Calculated properties

With LAK ΔSCF on r2SCAN geometries, we obtain for a random atom in low-density a-InGaZnO4 (ρ = 4.75 g/cm³) (defect-free) (remark: not checked against measurements; a learned potential made the glass) an O 1s core-level binding energy shift relative to the O average in the defect-free film, averaged over the 7 sites bonded to 2 Ga and 1 Zn of 0.34 eV, an O 1s core-level binding energy shift relative to the O average in the defect-free film, averaged over the 9 sites bonded to 2 In and 1 Ga of -0.18 eV, an O 1s core-level shift (CLS) averaged over the 3 sites with 2 In, 1 Ga and 1 Zn as bonded neighbours, referenced to the mean O binding energy in the defect-free film of 0.12 eV, an O 1s core-level binding energy shift relative to the O average in the defect-free film, averaged over the 4 sites bonded to 2 In and 1 Zn of -0.58 eV, an O 1s core-level binding energy shift relative to the O average in the defect-free film, averaged over the 6 sites bonded to 1 In and 2 Ga of 0.42 eV and an O 1s core-level shift (CLS) averaged over the 14 sites with 1 In, 1 Ga and 1 Zn as bonded neighbours, referenced to the mean O binding energy in the defect-free film of -0.13 eV.

Calculations on an O atom (of a hydroxyl; neighbours Zn at 1.99 Å (which has 4 O), Zn at 2.08 Å (4 O), In at 2.35 Å (6 O); H at 0.971 Å; 0.97 Å from the defect) at interstitial H (charge -1; as a hydroxyl; nearest metals Zn at 2.4 Å, Zn at 2.5 Å, In at 2.7 Å, Zn at 2.9 Å and Zn at 3.3 Å) in amorphous In-Ga-Zn oxide (In:Ga:Zn = 5:1:6) with HSE06 ΔSCF on r2SCAN geometries (remark: a learned potential made the glass; it may ionize in a larger cell; metals trap two of the electrons, and in HSE06 such forms are almost never as stable as charge +1; without the cell's charged background, about 0.2 eV higher per unit of positive charge) yield an O 1s core-level binding energy shift relative to the O average in the defect-free film of 2.45 eV.

With LAK ΔSCF on r2SCAN geometries, we obtain for an O atom (neighbours Zn at 1.95 Å (which has 5 O), In at 2.05 Å (5 O), In at 2.05 Å (5 O); 2.61 Å from the defect) at an O vacancy holding one H (charge +1; as H on metal; the missing O was bonded to 3 In; nearest metals In at 2.0 Å, In at 2.3 Å, In at 2.5 Å, Zn at 3.6 Å and In at 3.7 Å) in amorphous InGaZnO_x (In/Ga/Zn molar ratio 3/1/2) (remark: not checked against measurements; a learned potential made the glass; without the cell's charged background, about 0.2 eV higher per unit of positive charge) an O 1s core-level binding energy shift relative to the O average in the defect-free film of -0.86 eV.

Calculations on an O atom (in OS; bonded to S, and to Si of the surface) of reacted SOCl2 (split into OS (on Si) and 2 × Cl (on Si)) on clean Si(100)-p(2×2) with buckled dimers (coverage 0.85 per nm²) with HSE06 ΔSCF on r2SCAN+rVV10 geometries (remark: not checked against measurements; other products may be lower) yield an O 1s XPS chemical shift referenced to the O atom bonded to S in the free SOCl2 molecule of -2.77 eV.

Calculations on an O atom (bonded to 2 Si at 1.61 Å with an angle of 158°; 5.4 Å into the amorphous SiO2 from the interface at the Si face (0001) of 4H-SiC) in a stack of SiO2 on the polar faces of 4H-SiC (model 3) with PBEsol ΔSCF on HSE06 geometries (remark: atoms' shifts narrowly missed their lab check; one small model of the interface) yield an O 1s core-electron binding energy shift (ΔCEBE), with the a-SiO2 interior average set to zero of 0.08 eV, an O 1s XPS shift (initial-state part, referenced to the average peak position inside the amorphous SiO2 film) of 0.00 eV and an O 1s final-state shift vs. the mean BE inside the a-SiO2 layer of 0.08 eV.

With PBEsol ΔSCF on HSE06 geometries, we obtain for an O atom (bonded to 2 Si at 1.65 to 1.67 Å and 1 Hf at 2.49 Å; 2.7 Å into the amorphous SiO2 from the SiO2/HfO2 interface nearest the channel's lower face) in a stack of HfO2/nitrided SiO2/Si(001) (remark: atoms' shifts narrowly missed their lab check; one small model of the interface) an O 1s core-level shift (CLS) from the average BE inside the amorphous SiO2 covering the channel's upper face of 1.07 eV, an oxygen 1s chemical shift excluding final-state screening, referred to the average photoemission line inside the amorphous SiO2 on the upper surface of the channel of 1.19 eV and a final-state contribution to the O 1s core-level shift relative to the mean line inside the amorphous SiO2 on the upper face of the channel of -0.12 eV.

With r2SCAN ΔSCF, we obtain for an O atom (neighbours Ga at 1.92 Å (which has 5 O), In at 2.02 Å (5 O), In at 2.03 Å (6 O); 3.75 Å from the defect) at an O vacancy (charge 0; the missing O was bonded to 2 In, 1 Ga and 1 Zn; nearest metals Zn at 1.4 Å, In at 2.3 Å, In at 2.4 Å, Ga at 2.4 Å and Zn at 3.5 Å) in amorphous In-Ga-Zn oxide (In:Ga:Zn = 2:1:1) (remark: not checked against measurements; a learned potential made the glass; it may ionize in a larger cell) an O 1s core-level binding energy shift relative to the O average in the defect-free film of -0.47 eV.

With r2SCAN ΔSCF on r2SCAN+rVV10 geometries, we obtain for an O atom (in C2HF3O2; bonded to H and C) of reacted CF3COOH (turned into C3H4F3O2 (with CH3 from the slab, on Si)) on α-cristobalite SiO2(101) with 2.4 OSiMe3 and 2.4 OH per nm² (coverage 0.61 per nm²) (remark: not checked against measurements; one of several forms of this termination; other products may be lower) an O 1s binding energy shift relative to O bonded to H and C in gas-phase CF3COOH of -2.95 eV, an initial-state part of the O 1s shift (relative to O bonded to H and C in gaseous CF3COOH) of -1.93 eV and a final-state (screening) part of the O 1s shift (relative to O bonded to H and C in gaseous CF3COOH) of -1.02 eV.

With HSE06 ΔSCF, we obtain for an O atom (bonded to 2 Ga at 1.79 to 2.01 Å and 1 In at 2.14 Å; 3.7 Å from the defect's centre; 2.4 Å into the amorphous InGa3Zn2O8 from the interface) at an O vacancy (charge 0; 4.1 Å into the amorphous InGa3Zn2O8 from the interface) in a stack of amorphous HfO2 on amorphous InGa3Zn2O8 (remark: atoms' shifts narrowly missed their lab check; one small model of the interface; includes a wider rearrangement of the stack) an O 1s binding energy shift with respect to the same atom without the defect of -0.43 eV.

With RPBE ΔSCF on r2SCAN+rVV10 geometries, we obtain for an O atom (in C2H3O; bonded to C, and to Si of the surface) of reacted acetic acid (split into C2H3O (on Ni and Si) and OH (on Si)) on bare NiSi(010), in the setting Pnma, whose b is the shortest axis (coverage 0.89 per nm²) (remark: not checked against measurements; the thin slab distorts; the surface is metastable, as it has a lower form; other products may be lower) an O 1s binding energy plus the adsorbate-free surface's work function minus the 1s binding energy of O bonded to C in gaseous AcOH of -2.27 eV.

With PBEsol ΔSCF on HSE06+D3(BJ) geometries, we obtain for an O atom (bonded to 1 H at 0.96 Å and 1 Si at 1.61 Å with an angle of 118°; 1.1 Å into the amorphous SiO2 from the interface) in a stack of amorphous SiO2 on monolayer MoS2 (remark: atoms' shifts narrowly missed their lab check; one small model of the interface) an O 1s core-electron binding energy shift (ΔCEBE), with the a-SiO2 interior average set to zero of -0.60 eV, an O 1s XPS shift (initial-state part, referenced to the average peak position inside the amorphous SiO2 film) of -0.40 eV and an O 1s final-state shift vs. the mean BE inside the a-SiO2 layer of -0.20 eV.

With LAK ΔSCF on r2SCAN geometries, we obtain for an O atom (neighbours Zn at 1.99 Å (which has 4 O), Zn at 1.99 Å (4 O), Ga at 2.05 Å (5 O), In at 2.10 Å (5 O)) in amorphous InGaZnO_x (In/Ga/Zn molar ratio 5/1/3) (defect-free, quenched sample 3) (remark: not checked against measurements; a learned potential made the glass) an O 1s core-level binding energy shift relative to the O average in the defect-free film of -0.08 eV.

With r2SCAN ΔSCF, we obtain for an O atom (neighbours Ga at 1.91 Å (which has 4 O), Zn at 1.92 Å (4 O), Zn at 1.97 Å (3 O), Zn at 2.06 Å (3 O); 2.77 Å from the defect) at an O vacancy (charge 0; the missing O was bonded to 4 Zn; nearest metals Zn at 1.6 Å, Zn at 1.7 Å, Zn at 1.7 Å, Zn at 1.9 Å and Zn at 3.7 Å) in amorphous ternary oxide containing gallium and zinc in a mole ratio of 1 to 5 (remark: not checked against measurements; a learned potential made the glass) an O 1s core-level binding energy shift relative to the O average in the defect-free film of 0.34 eV.

Calculations on Zn on Ga's site in beta-Ga2O3 [C2/m] (charge -1, on the Ga site with 6 O at 1.94 to 2.07 Å, atom: O with 2 Ga at 1.81 to 1.90 Å and 1 Zn at 2.03 Å, 2.0 Å from the defect) with PBEsol ΔSCF on r2SCAN geometries (remark: such values missed their lab check) yield an O 1s BE shift referenced to the same crystallographic site in the pristine host of -0.80 eV and an O 1s core-level binding energy shift relative to the average over O sites in the perfect crystal of -1.02 eV.

Calculations on an O atom (neighbours In at 2.15 Å (which has 6 O), In at 2.22 Å (6 O), In at 2.26 Å (6 O), In at 2.34 Å (5 O); 3.87 Å from the defect) at an O vacancy (charge +2; the missing O was bonded to 3 In and 1 Zn; nearest metals In at 2.5 Å, In at 2.5 Å, In at 2.6 Å, Zn at 2.7 Å and In at 3.3 Å) in amorphous InGaZnO_x (In/Ga/Zn molar ratio 10/1/1) with HSE06 ΔSCF on r2SCAN geometries (remark: not checked against measurements; a learned potential made the glass; without the cell's charged background, about 0.2 eV higher per unit of positive charge) yield an O 1s core-level binding energy shift relative to the O average in the defect-free film of -0.01 eV.

With HSE06 ΔSCF on r2SCAN geometries, we obtain for an O atom (of a hydroxyl; neighbours In at 2.20 Å (which has 5 O), In at 2.23 Å (6 O), In at 2.25 Å (6 O); H at 1.012 Å; 1.01 Å from the defect) at an O vacancy holding two H (charge +2; as one H on metal and a hydroxyl; the missing O was bonded to 4 In; nearest metals In at 2.1 Å, In at 2.2 Å, In at 2.3 Å, In at 2.6 Å and In at 3.6 Å) in amorphous ternary oxide containing indium and gallium in a mole ratio of 2 to 1 (remark: a learned potential made the glass; without the cell's charged background, about 0.2 eV higher per unit of positive charge) an O 1s core-level binding energy shift relative to the O average in the defect-free film of 1.40 eV.

With RPBE ΔSCF on r2SCAN+rVV10 geometries, we obtain for an O atom (in CH3O2S; bonded to S, and to Ti of the surface; one of 2 alike) of reacted MeSO3H (split into CH3O2S (on Ti) and OH (on Ti)) on bare TiN(100) (coverage 0.86 per nm²) (remark: not checked against measurements; other products may be lower) a core-level O 1s binding-energy shift (relative to O bonded to S in gaseous MeSO3H, after adding the adsorbate-free surface's work function) of -3.61 eV.

With r2SCAN ΔSCF, we obtain for an O atom (bonded to 2 Al at 1.83 to 1.89 Å and 1 La at 2.39 Å; bonded to the added La; 4.2 Å into the amorphous Al2O3 from the electrode's outer plane) at La on Al's site (3.6 Å into the amorphous Al2O3 from the electrode's outer plane) in a stack of TiN(001)/a-Al2O3/TiN(001) (+5.2 O/nm²) (remark: atoms' shifts narrowly missed their lab check; one small model of the interface; the stack has a lower, rebuilt form; includes a wider rearrangement of the stack; atoms move off their sites) an O 1s binding energy shift with respect to the same atom without the defect of -0.21 eV.

Calculations on an O atom (neighbours Ga at 1.85 Å (which has 3 O), Ga at 1.90 Å (4 O), In at 2.14 Å (5 O); 2.93 Å from the defect) at an O vacancy holding one H (charge -1; as H on metal; the missing O was bonded to 1 Ga and 3 Zn; nearest metals Ga at 1.7 Å, Zn at 2.0 Å, Zn at 2.5 Å, Zn at 2.6 Å and Zn at 3.3 Å) in amorphous InGaZnO_x (In/Ga/Zn molar ratio 1/1/4) with LAK ΔSCF on r2SCAN geometries (remark: not checked against measurements; a learned potential made the glass; it may ionize in a larger cell; metals trap two of the electrons, and in HSE06 such forms are almost never as stable as charge +1; includes a lasting rearrangement of the glass; without the cell's charged background, about 0.2 eV higher per unit of positive charge) yield an O 1s core-level binding energy shift relative to the O average in the defect-free film of -0.21 eV.

Calculations on an O atom (bonded to 2 Al at 1.84 to 1.94 Å and 2 Zn at 2.04 to 2.09 Å; 3.1 Å from the defect's centre; 0.1 Å into the amorphous Al2O3 from the interface) at C on O's site with added H (charge 0; spin moment 1 μB; 1.4 Å into the amorphous InGaZn4O7 from the interface) in a stack of a-Al2O3-coated a-InGaZn4O7 with HSE06 ΔSCF (remark: atoms' shifts narrowly missed their lab check; one small model of the interface; the mean of any spin-split line; includes a wider rearrangement of the stack; a lower structure may be missing) yield an O 1s binding energy shift with respect to the same atom without the defect of -0.06 eV.

With r2SCAN ΔSCF on r2SCAN+rVV10 geometries, we obtain for an O atom (bonded to H and C, and to Zr of the surface; donating an H bond to O) of intact adsorbed EtOH on hydroxylated monoclinic ZrO2(-111), with 4.5 bridging OH per nm² (coverage 0.75 per nm²) (remark: not checked against measurements; a bond of the surface opens) a core-level O 1s binding-energy shift (relative to O bonded to H and C in gaseous EtOH) of -1.56 eV, an initial-state part of the O 1s shift (relative to O bonded to H and C in gaseous EtOH) of 0.74 eV and a final-state (screening) part of the O 1s shift (relative to O bonded to H and C in gaseous EtOH) of -2.30 eV.

With r2SCAN ΔSCF, we obtain for an O atom (of a hydroxyl; neighbours Zn at 1.98 Å (which has 4 O), Zn at 2.10 Å (5 O), Zn at 2.14 Å (5 O); H at 0.986 Å; 0.99 Å from the defect) at interstitial H (charge -1; as a hydroxyl; nearest metals Zn at 2.3 Å, Zn at 2.6 Å, Zn at 2.6 Å, Zn at 2.6 Å and Zn at 2.7 Å) in amorphous ternary oxide containing indium and zinc in a mole ratio of 1 to 2 (remark: a learned potential made the glass; it may ionize in a larger cell; metals trap two of the electrons, and in HSE06 such forms are almost never as stable as charge +1; without the cell's charged background, about 0.2 eV higher per unit of positive charge) an O 1s core-level binding energy shift relative to the O average in the defect-free film of 1.38 eV.

Calculations on the La_{Hf}–V_{O} center in baddeleyite-type HfO2 (charge +1, on the O site with 3 Hf at 2.04 to 2.14 Å, atom: O with 4 Hf at 2.10 to 2.42 Å, 2.1 Å from the defect) with PBEsol ΔSCF on r2SCAN geometries (remark: such values missed their lab check) yield an O 1s BE shift referenced to the same crystallographic site in the pristine host of 0.68 eV and an O 1s core-level binding energy shift relative to the average over O sites in the perfect crystal of 0.91 eV.

With HSE06 ΔSCF on r2SCAN geometries, we obtain for a hydroxyl's O at interstitial H (charge -1; with two electrons trapped on metals) in amorphous InGaZnO_x (In/Ga/Zn molar ratio 4/1/1) (remark: a learned potential made the glass; without the cell's charged background, about 0.2 eV higher per unit of positive charge; some sites may ionize in a larger cell; some sites aren't minima in HSE06; some sites include a lasting rearrangement of the glass; most sites are probably less stable than at charge +1) an avg. ΔBE(O 1s) (16 sites, vs. mean O BE of the defect-free film) of 1.07 eV, an O 1s core-level shift (CLS) from the mean O 1s BE of the defect-free film, minimum across 16 sites of 0.40 eV, a highest O 1s core-level shift among 16 sites, relative to the mean O 1s binding energy of the defect-free film of 2.01 eV, a ΔE_B(O 1s) relative to the O average in the defect-free film (mean of the 3 sites coordinated to 2 In) of 1.13 eV, an O 1s core-level binding energy shift relative to the O average in the defect-free film, averaged over the 3 sites bonded to 2 In and 1 Zn of 0.61 eV and a ΔE_B(O 1s) relative to the O average in the defect-free film (mean of the 4 sites coordinated to 3 In) of 1.25 eV.